Computed values

a-In–Ga–Zn–O with cation ratio In:Ga:Zn = 3:1:2, O atom (bonded to 3 In and 1 Zn; 3.05 Å from the defect) at an O vacancy (charge 0; the missing O was bonded to 3 In; nearest metals In at 1.3 Å, In at 1.9 Å, In at 2.6 Å, In at 3.6 Å and Zn at 3.8 Å) | r²SCAN (remark: not checked against measurements; a learned potential made the glass; with the core hole its sign may differ) | initial-state O 1s core-level shift (CLS) from the mean O binding energy in the defect-free film: -0.04 eV | O 1s binding energy shift in the initial-state approximation, relative to the same atom without the defect: 0.05 eV
intermediate in the aqueous cleavage of the Si-O bond of Si(CH3)2F-OSiH3 (a cluster model of a low-k organosilicate) by water, 3 further explicit waters, in pure water, associative path; at this point: adduct | ωB97M-V/SMD//B3LYP-D4 | bond order (Wiberg) of the Si–O linkage to the departing fragment: 0.41 | IAO charge on the central Si atom: 1.71 e | leaving-oxygen IAO charge: -0.98 e
N on O's site in amorphous In-Ga oxide (In:Ga = 1:5), at an O site originally bonded to Ga at 1.89 Å, Ga at 1.93 Å, Ga at 2.06 Å, Ga at 2.28 Å | HISS (remark: a learned potential made the glass; not checked against measurements, and a related check on crystals missed; one site in one model; includes a lasting rearrangement of the glass) | (+1/−1) thermodynamic transition level below the conduction band edge: 1.88 eV | (+1/−1) thermodynamic transition level above the valence band edge: 2.29 eV
the reaction CH3CH(CH3)N* → CH3C(CH3)N* + H* on Si-terminated NiSi2(111) | r2SCAN+rVV10//rev-vdW-DF2 (remark: not checked against measurements) | ΔEr (each adsorbed species calculated separately): -0.57 eV
bare α-Al2O3(0001), surface Al atom (bonded to 5 O; 0.6 Å below the adsorbate-free surface's top heavy atom) beside reacted ZnEt2 (split into C2H5Zn (on O) and C2H5 (on Al)), coverage 0.73 per nm² | r2SCAN+rVV10 (remark: other products may be lower) | minimum Al–O bond length: 1.72 Å | maximum Al–O bond length: 2.21 Å
β-Si3N4(0001) surface terminated with 6.0 NH2 and 6.0 NH per nm², band of the N-H stretch of hydrogen-bonded NH bonded to two Si (mixed with the antisymmetric C-H stretch of CH2 bonded to C and Si; the lower in wavenumber of 2 such; 2 modes per cell) at the reacting site after the step N-H* + Si(nPr)Cl3 → N-Si(nPr)Cl2* + HCl, 1.5 nm² per periodic cell | GGA-PBEsol (remark: the product may have lower forms) | average length of the stretching bonds: 1.061 Å
TiN (100), bare, reaction [C6H6N]* + MoO2Cl2 → Cl* + [C6H6N]MoO2Cl at a full inhibitor layer of aniline (bound by aniline → C6H6N* + ½ H2; 4.5 per nm²), in-plane cell area 1.78 nm² | optB88-vdW//r2SCAN+rVV10 (remark: not checked against measurements; in the adsorbed product the ligand only bridges to the surface) | final-state energy with products adsorbed, relative to reactants at infinite separation: -1.43 eV
shorted FeCAP made of (111)-oriented Pca21 Hf0.5Zr0.5O2 and Ru(0001) electrodes, 6 cation planes thick, ordered alloy, hcp Ru strained to fit the film, abrupt single-domain model, polarization counted from cubic fluorite, polarized from bottom to top, with one O vacancy just above cation plane 4 from the bottom (by its place in the cubic fluorite), on a site that is fourfold in the bulk, one per 45 Å², neutral cell, planes counted from the interface that the polarization points away from | r2SCAN+rVV10 (remark: not checked against measurements) | out-of-plane polar off-centering of cations relative to anions in cation plane 1: 0.15 Å | out-of-plane polar off-centering of cations relative to anions in cation plane 2: 0.18 Å | out-of-plane polar off-centering of cations relative to anions in cation plane 3: 0.18 Å | out-of-plane polar off-centering of cations relative to anions in cation plane 4: 0.18 Å | out-of-plane polar off-centering of cations relative to anions in cation plane 5: 0.20 Å | out-of-plane polar off-centering of cations relative to anions in cation plane 6: 0.25 Å